Mg2CaZnO4 (space group Pmm2, orthorhombic) | r2SCAN (remark: doubtful: the cell and its end members may not have kept one structure) | mixing energy relative to MgZnO2 and MgCaO2 in the Pmmn structure 34.00 meV/atom